Calculated properties

Q: What does r2SCAN+rVV10 give for BaP₃ (space group #14)?
A: The proportion of heat-carrying phonon scattering due to four-phonon interactions in an r2SCAN BTE calculation at 300 K is 6 % and the maximum directional lattice thermal conductivity at 300 K from the Boltzmann transport equation with r2SCAN is 2.18 W/m·K.

Task: estimate the r2SCAN result for Ga₃CuP₂S₂ (space group #31) (temperature: 300).
Answer: proportion of heat-carrying phonon scattering due to four-phonon interactions in an r2SCAN BTE calculation at 300 K 8 % and Λ50 at 300 K (phonon BTE, r2SCAN) 286.4 nm

Q: What does r2SCAN give for ThRb₂O₃ (space group #12) (temperature: 300)?
A: The proportion of heat-carrying phonon scattering due to four-phonon interactions in an r2SCAN BTE calculation at 300 K is 21 % and the Λ50 at 300 K (phonon BTE, r2SCAN) is 3.8 nm.

Q: What does r2SCAN give for YNb3S6 (space group R32) (temperature: 300)?
A: The proportion of heat-carrying phonon scattering due to four-phonon interactions in an r2SCAN BTE calculation at 300 K is 4 % and the Λ50 at 300 K (phonon BTE, r2SCAN) is 74.2 nm.

Task: estimate the r2SCAN result for rhombohedral UCaO₄ (temperature: 300).
Answer: proportion of heat-carrying phonon scattering due to four-phonon interactions in an r2SCAN BTE calculation at 300 K 4 % and Λ50 at 300 K (phonon BTE, r2SCAN) 20.2 nm

Q: What does r2SCAN+rVV10 give for cotunnite-type SrCl2 (space group Pnma) (temperature: 300)?
A: The proportion of heat-carrying phonon scattering due to four-phonon interactions in an r2SCAN BTE calculation at 300 K is 15 % and the Λ50 at 300 K (phonon BTE, r2SCAN) is 6.7 nm.

Task: estimate the r2SCAN result for La₄O₂N₂Se (space group #160) (temperature: 300).
Answer: proportion of heat-carrying phonon scattering due to four-phonon interactions in an r2SCAN BTE calculation at 300 K 13 % and Λ50 at 300 K (phonon BTE, r2SCAN) 19.1 nm

Task: estimate the r2SCAN result for RaGa2S4 (space group Cccm) (temperature: 300).
Answer: proportion of heat-carrying phonon scattering due to four-phonon interactions in an r2SCAN BTE calculation at 300 K 8 % and Λ50 at 300 K (phonon BTE, r2SCAN) 24.3 nm

Task: estimate the r2SCAN result for HfRaN₂ (space group #129) (temperature: 300).
Answer: proportion of heat-carrying phonon scattering due to four-phonon interactions in an r2SCAN BTE calculation at 300 K 7 % and Λ50 at 300 K (phonon BTE, r2SCAN) 17.3 nm

Q: What does r2SCAN give for LaYO2Te (space group P4/nmm) (temperature: 300)?
A: The proportion of heat-carrying phonon scattering due to four-phonon interactions in an r2SCAN BTE calculation at 300 K is 10 % and the Λ50 at 300 K (phonon BTE, r2SCAN) is 7.9 nm.

Task: estimate the r2SCAN result for BiScO3 (space group Pnma) (temperature: 300).
Answer: proportion of heat-carrying phonon scattering due to four-phonon interactions in an r2SCAN BTE calculation at 300 K 22 % and Λ50 at 300 K (phonon BTE, r2SCAN) 14.1 nm

Task: estimate the r2SCAN result for P₅S (space group #44) (temperature: 300).
Answer: proportion of heat-carrying phonon scattering due to four-phonon interactions in an r2SCAN BTE calculation at 300 K 9 % and Λ50 at 300 K (phonon BTE, r2SCAN) 92.5 nm

Task: estimate the r2SCAN result for MgAu2O4 (space group C2/c) (temperature: 300).
Answer: proportion of heat-carrying phonon scattering due to four-phonon interactions in an r2SCAN BTE calculation at 300 K 10 % and Λ50 at 300 K (phonon BTE, r2SCAN) 37.2 nm

Task: estimate the r2SCAN result for YbAl2S4 (space group Cccm) (temperature: 300).
Answer: proportion of heat-carrying phonon scattering due to four-phonon interactions in an r2SCAN BTE calculation at 300 K 10 % and Λ50 at 300 K (phonon BTE, r2SCAN) 10.3 nm

Task: estimate the r2SCAN+rVV10 result for Pt₂RbSe₃ (space group #166).
Answer: proportion of heat-carrying phonon scattering due to four-phonon interactions in an r2SCAN BTE calculation at 300 K 10 % and maximum directional lattice thermal conductivity at 300 K from the Boltzmann transport equation with r2SCAN 3.72 W/m·K

Task: estimate the r2SCAN result for RhIrS3 (space group R-3) (temperature: 300).
Answer: proportion of heat-carrying phonon scattering due to four-phonon interactions in an r2SCAN BTE calculation at 300 K 2 % and Λ50 at 300 K (phonon BTE, r2SCAN) 148.2 nm

Task: estimate the r2SCAN result for A-type Y₂O₃ (space group #164) (temperature: 300).
Answer: proportion of heat-carrying phonon scattering due to four-phonon interactions in an r2SCAN BTE calculation at 300 K 11 % and Λ50 at 300 K (phonon BTE, r2SCAN) 12.1 nm

Task: estimate the r2SCAN+rVV10 result for Hg₃Se₂Br₂ (space group #199) (temperature: 300).
Answer: proportion of heat-carrying phonon scattering due to four-phonon interactions in an r2SCAN BTE calculation at 300 K 27 % and Λ50 at 300 K (phonon BTE, r2SCAN) 19.6 nm

Task: estimate the r2SCAN result for LuSF (space group #62) (temperature: 300).
Answer: proportion of heat-carrying phonon scattering due to four-phonon interactions in an r2SCAN BTE calculation at 300 K 4 % and Λ50 at 300 K (phonon BTE, r2SCAN) 34.7 nm